First-principles data

Mo2N (space group I41/amd), Al interstitial (Al_i) by PBEsol on r2SCAN geometries (remark: not checked against measurements; the host's order may not be its lowest; the perfect host can distort, which makes this less sure; a lower, rearranged form of the interstitial may be missing; a lower, disordered structure isn't counted; it pushes an atom of N off its site) => E_sol(Al) vs. bulk Al 5.02 eV
Ga2O3 glass, one H2 molecule, min.-energy site, 1 cell, d(center–nearest atom) = 2.35 Å in pristine glass, min. contact d(H···Ga) = 2.37 Å by rev-vdW-DF2 on r2SCAN+rVV10 geometries (remark: not checked against measurements; a learned potential made the glass; bonds of the glass change; for the intact gas, which may also react with the glass) => insertion energy (from the gas phase, negative when bound) 0.27 eV
SiO2 glass, one NO molecule, min.-energy site, 1 cell, d(center–nearest atom) = 2.96 Å in pristine glass, min. contact d(N···O) = 2.77 Å by PBE0-D3(BJ) on r2SCAN+rVV10 geometries (remark: not checked against measurements; a learned potential made the glass; the search can miss sites where the gas takes an electron or reacts) => insertion energy (from the gas phase, negative when bound) -0.26 eV
AlNi3 (space group Pm-3m), B interstitial (B_i), minimum-energy position, CN = 6 (B–Ni), via dissociation of B2H6 into dissolved B and free H2 by RPBE on rescaled r2SCAN geometries (remark: not checked against measurements; run without spin, though r2SCAN would give the crystal moments) => solution energy without ZPE correction -0.73 eV, solution energy including r2SCAN zero-point energy -1.02 eV
WC (space group P-6m2), Mn interstitial (Mn_i) by optB86b-vdW on r2SCAN geometries (remark: not checked against measurements) => E_sol(Mn) vs. bulk Mn 6.44 eV
Al3Sc (space group Pm-3m), interstitial Ar, most stable site, Ar takes a site of Al and pushes that atom out, Ar next to 9 Al and 4 Sc, host Al displaced off the lattice sites, Ar taken from Ar gas by r2SCAN+rVV10 on rescaled r2SCAN geometries (remark: not checked against measurements; the small cell strains the interstitial, raising its energy) => solution energy without ZPE correction 7.90 eV, solution energy including r2SCAN zero-point energy 7.92 eV
La2O3 glass, one H2O molecule, min.-energy site, 1 cell, d(center–nearest atom) = 2.51 Å in pristine glass, min. contact d(H···O) = 1.54 Å by r2SCAN on r2SCAN+rVV10 geometries (remark: not checked against measurements; a learned potential made the glass; for the intact gas, which may also react with the glass) => insertion energy (from the gas phase, negative when bound) -0.74 eV
TiN (space group Fm-3m), I bound to the Ti vacancy, I coordinated by 6 N and 4 Ti, vacancy formation energy included, I from HI releasing H2, removed Ti referenced to elemental Ti by r2SCAN+rVV10 on rescaled r2SCAN geometries (remark: not checked against measurements) => solution energy without ZPE correction 13.19 eV, solution energy including r2SCAN zero-point energy 13.22 eV